Simulation summary

crystal & symmetry & theory & result \\
\hline
CdMgZn$_{3}$O$_{5}$ & P1, no. 1 & r2SCAN & mean distance from Mg to its 4 nearest neighbours 1.964 Å \\
CdMg$_{2}$ZnTe$_{4}$ & Pmm2, no. 25 & HSE06 & mean distance from Mg to its 4 nearest neighbours 2.788 Å \\
Mg3Cd3SeSTe4 & Cm & r2SCAN & mean distance from Mg to its 4 nearest neighbours 2.674 Å \\
MgZnC2N4 & I212121 & HSE06 & mean distance from Mg to its 4 nearest neighbours 2.061 Å \\
Sr2Mg3CdSb2Bi2 & Cm & r2SCAN & mean distance from Mg to its 4 nearest neighbours 2.915 Å; mean distance from Cd to its 4 nearest neighbours 2.942 Å \\
Mg$_{3}$Zn$_{5}$O$_{8}$ & Pm, no. 6 & r2SCAN & mean distance from Mg to its 4 nearest neighbours 1.965 Å \\
Mg$_{2}$Hg$_{2}$Zn$_{3}$S$_{7}$ & Cm, no. 8 & HSE06 & mean distance from Mg to its 4 nearest neighbours 2.440 Å \\
MgZnIn2Si2N6 & P1 & PBEsol & mean distance from Mg to its 4 nearest neighbours 2.083 Å \\
Mg$_{3}$CdTi$_{4}$N$_{8}$ & P1, no. 1 & HSE06 & mean distance from Mg to its 4 nearest neighbours 2.109 Å \\
Mg2ZnCd2HgTe6 & Cm & HSE06 & mean distance from Mg to its 4 nearest neighbours 2.798 Å; mean distance from Zn to its 4 nearest neighbours 2.702 Å \\
Mg$_{3}$Zn$_{4}$CdS$_{2}$Se$_{2}$Te$_{4}$ & P1, no. 1 & HSE06 & mean distance from Mg to its 4 nearest neighbours 2.638 Å \\
MgBe$_{3}$C$_{4}$N$_{8}$ & I222, no. 23 & PBEsol & mean distance from Mg to its 4 nearest neighbours 2.085 Å \\
CaMgHg$_{2}$Zn$_{3}$S$_{7}$ & Cm, no. 8 & HSE06 & mean distance from Mg to its 4 nearest neighbours 2.455 Å; mean distance from Ca to its 4 nearest neighbours 2.681 Å \\
Ba$_{2}$SrMgSi$_{2}$ & Pmc2$_{1}$, no. 26 & r2SCAN & mean distance from Mg to its 4 nearest neighbours 3.017 Å \\
Mg7HgS2Te6 & Pm & PBEsol & mean distance from Mg to its 4 nearest neighbours 2.702 Å; mean distance from Hg to its 4 nearest neighbours 2.795 Å \\
Mg$_{2}$Hg$_{2}$STe$_{3}$ & Pm, no. 6 & PBEsol & mean distance from Mg to its 4 nearest neighbours 2.705 Å; mean distance from Hg to its 4 nearest neighbours 2.763 Å \\